[GGA-PBE] rhombohedral CrFe3Si4 (No. 146) (remark: doubtful: it includes the strain energy of another functional's geometry): formation energy from the elements = -0.4 eV/atom
[DFT-LDA] trigonal GaVCSi (No. 156) (remark: doubtful: it includes the strain energy of another functional's geometry): formation energy from the elements = 0.6 eV/atom
[DFT-LDA] rhombohedral Y2Ga5N7 (No. 166): formation energy from the elements = -0.8 eV/atom
[PET-OMat-S (machine-learned potential)] orthorhombic FeSb2 (No. 58), starting from orthorhombic Pnnm: formation energy from the elements = 0.0 eV/atom; vs experiment: formation enthalpy = -15.1 kJ/mol (298 K)
[PET-MAD-S 1.6 (machine-learned potential)] trigonal B8P3As2Sb3 (No. 156): formation energy from the elements = 0.0 eV/atom
[GGA-PBE] W5Ta (Cmmm): formation energy from the elements = 0.0 eV/atom
[SevenNet-l3i5 (machine-learned potential)] monoclinic ordered In0.6Ga0.2Al0.2P (No. 8): formation energy from the elements = -0.3 eV/atom
[DFT-LDA] trigonal SrGeCO (No. 156): formation energy from the elements = -0.9 eV/atom
[GGA-PBEsol] TaInS2 (P-6m2): formation energy from the elements = -1.0 eV/atom
[BLYP] cubic ordered Ca0.5Sr0.5RuO3 (No. 225) (remark: doubtful: it includes the strain energy of another functional's geometry): formation energy from the elements = -1.9 eV/atom
[rev-vdW-DF2] hexagonal B6N5P (No. 187): formation energy from the elements = -0.6 eV/atom
[SevenNet-0+D3(BJ) (machine-learned potential)] rhombohedral BaAl2ZrO6 (No. 155): formation energy from the elements = -3.0 eV/atom
[GGA-PBEsol] trigonal ordered Ga0.5Al0.5N (No. 156): formation energy from the elements = -1.1 eV/atom
[vdW-DF-cx] SrAu5 (P6/mmm) (remark: doubtful: it includes the strain energy of another functional's geometry): formation energy from the elements = -0.4 eV/atom
[PET-OMat-S (machine-learned potential)] trigonal AuInSn2 (No. 164): formation energy from the elements = -0.1 eV/atom
[DFT-LDA] WMo (Imma), started as Imma (remark: doubtful: it includes the strain energy of another functional's geometry): formation energy from the elements = 0.0 eV/atom
[r2SCAN meta-GGA] trigonal ordered CdSe0.75Te0.25 (No. 156) (remark: doubtful: it includes the strain energy of another functional's geometry): formation energy from the elements = -0.7 eV/atom
[GGA-PBEsol] rhombohedral H2HfWO6 (No. 148): formation energy from the elements = -2.1 eV/atom
[GGA-PBEsol] tetragonal ScAgHf2O6 (No. 121): formation energy from the elements = -2.9 eV/atom
[r2SCAN meta-GGA] rhombohedral Ru4PbSi3 (No. 146): formation energy from the elements = -0.2 eV/atom
[PET-MAD-S 1.6 (machine-learned potential)] orthorhombic KTlAl2F8 (No. 65): formation energy from the elements = -3.5 eV/atom
[SevenNet-0 (machine-learned potential)] cubic Y2O3 (No. 206): formation energy from the elements = -3.6 eV/atom; vs experiment: formation enthalpy = -1906.7 kJ/mol
[GGA-PBEsol] cubic Ag3CdNiSe4 (No. 215), FM spin arrangement (remark: doubtful: it includes the strain energy of another functional's geometry): formation energy from the elements = 0.0 eV/atom
[r2SCAN+rVV10] hexagonal ZnSe (No. 194) (remark: doubtful: it includes the strain energy of another functional's geometry): formation energy from the elements = -0.5 eV/atom; vs experiment: ZnSe (F-43m): formation enthalpy = -163 kJ/mol (298 K)